Computed values

PBEsol on HSE06 geometries run on m-HfO₂, Mo_{Hf}, charge +1, spin 1/2, about C1 symmetry, nucleus: Mo with 7 O at 1.89 to 2.26 Å, part of the defect and with the most spin (remark: not checked against measurements) finished: quadrupole coupling eQVzz/h of ⁹⁵Mo = 9.67 MHz
LDA on rescaled PBEsol geometries run on W (Im3̄m), ledge along [001] on the (110)-oriented surface, unreconstructed, monatomic step, from vicinal (320), terrace width 11.2 Å (remark: the same calculation in r2SCAN+rVV10 missed its lab check) finished: step formation energy per period = 940 meV, step formation energy per length = 299.2 meV/Å
r2SCAN meta-GGA run on Si dangling bond (backed by two N and one O) with P in place of the Si near the interface of Si4O5N2 on Si(001), 4.1 Å deep in a-Si₄O₅N₂, measured from interface 1 (remark: one site in one model; one charge is only metastable; includes a wider rearrangement of the stack; the same calculation in HSE06 missed its lab check) finished: transition level above valence band of Si (0/-1) = 1.84 eV
HSE06-D3(BJ)//r2SCAN+rVV10 run on amorphous SiO2 with 4.1 OH per nm², reaction O-SiH2(NEt2)* → O-SiH2(NHEt)* + CH2=CH2 (alkene elimination; following O-H* + SiH2(NEt2)2 → O-SiH2(NEt2)* + HNEt2; the grafted Si is bonded to one O of the surface), 1.45 nm² cell (remark: not checked against measurements; one patch of a glass that a learned potential made) finished: reaction energy (to the separated products) = 1.10 eV, reaction energy (to the separated products, at the best site found) = 0.99 eV, reaction energy (to the adsorbed products, before desorption) = 0.94 eV, desorption energy of the gaseous product = 0.16 eV
HSE06 hybrid DFT run on fluorine substituting for oxygen in amorphous indium zinc oxide with In:Zn = 1:3, avg. of 5 sites, 1 In + 2 Zn around the defect anion, EF = E_CBM, vs. ½F₂ and ½O₂ (remark: a learned potential made the glass; not checked against measurements; some sites trap no further electrons) finished: formation energy (charge +1) = -1.16 eV
ωB97X-D3(BJ) run on gaseous Ag(MeCp), name: (methylcyclopentadienyl)silver finished: zero-point energy = 2.999 eV
rev-vdW-DF2 run on the reaction CHCHCCH2O* → CCHCCH2O* + H* on Ru(10-11) (remark: this method missed its lab check) finished: activation barrier from the adsorbed reactant = 0.70 eV
r2SCAN+rVV10 run on vacuum-separated ZrO₂ (112) slab containing 8 cation planes and constructed from the tetragonal structure (space group P42/nmc), indexed with a = 3.6 Å, b = 3.6 Å, c = 5.2 Å, 1 × (O → 2 F) per 37 Å² surface cell on each side (remark: the same calculation in HSE06 missed its lab check; it may have no barrier to the lower form; only metastable; the k-mesh can miss a band edge) finished: ionisation energy (from the bulk band edge, mean of both faces) = 8.79 eV